Simulation summary

Q: What does GGA-PBEsol give for the (11-20) surface of Co2PBr in P-6m2 (6.4 Å film)?
A: The electron work function is 5.00 eV.

Q: What does GGA-PBE give for a (100) slab of C38-type MnAlGe (5.8 Å film)?
A: The magnetic moment per atom is 0.76 μB per atom.

Q: What does GGA-PBE give for Se_S (6-fold site) in a sheet of GeBi₂S₂Te₂ (1 in 8) (remark: doubtful)?
A: The ionization potential (IP) is 5.21 eV.

Q: What does GW (G₀W₀@PBE) give for rock-salt MgSe in Fm3̄m, cubic?
A: The computed band gap is 2.81 eV.
In experiments on MgSe (zincblende, F-43m), the band gap is 4.0 eV.

Q: What does TPSS give for a (001) slab of alpha-cristobalite SiO₂ in P4₁2₁2, tetragonal (5.3 Å film) (remark: doubtful: it includes the strain energy of another functional's geometry)?
A: The surface energy per unit area is 2.06 J/m2.
As measured, SiO2 (phase not stated) has a mean surface energy of 0.3 J/m².

Q: What does PET-MAD-S 1.6 (machine-learned potential) give for TaNb₂C₃ in R32, rhombohedral?
A: The K0 is 231 GPa.

Task: estimate the r²SCAN result for CoPt₂NiSi₄ in Pm, monoclinic.
Answer: electronic DOS in a window of about ±0.4 eV centered on the Fermi energy 0.278 states/eV per atom

Q: What does LDA give for AgCrSeTe in R3m, rhombohedral (remark: without LO-TO splitting)?
A: The highest optical phonon frequency at Γ is 258 cm-1.

Q: What does GGA-PBEsol give for a (010) slab of GeSn₂N₄ in P2₁/m, monoclinic (8.3 Å film)?
A: The surface energy per unit area is 1.69 J/m2.

Task: estimate the optB88-vdW result for P_S (site 2 of 2) in 4H-SnS₂ (1 in 16) (remark: doubtful: it includes the strain energy of another functional's geometry).
Answer: substitution energy 2.15 eV

Task: estimate the LAK result for neutral Al_S in ordered AlSe₀.₇₅S₀.₂₅ in Cm, monoclinic (32-atom cell, from the pure elements) (remark: doubtful: it includes the strain energy of another functional's geometry).
Answer: formation energy E_f 5.26 eV

Task: estimate the r2SCAN+D3(BJ) result for In2Ga2AsSb3 in Cm (remark: doubtful: so small a gap may close between the k-points).
Answer: computed band gap 0.03 eV

Task: estimate the LDA result for Cd_Sn (5-fold site) in NaSn₅ in P4̄2₁m, tetragonal (5% Cd) (remark: doubtful).
Answer: electronic DOS in a window of about ±0.4 eV centered on the Fermi energy 0.233 states/eV per atom

Task: estimate the PET-OMat-S (machine-learned potential) result for the (010) surface of Ni4GeSi in Pmn21 (5.0 Å film).
Answer: surface energy per unit area 1.79 J/m2

Task: estimate the PBE0 result for MgPb₂Br₆ in P3̄1m, trigonal.
Answer: computed band gap 3.80 eV

Q: What does PBE0@PBE give for a sheet of WMoS2Te2 in Cm (1 layer)?
A: The computed min. direct gap is 2.603 eV.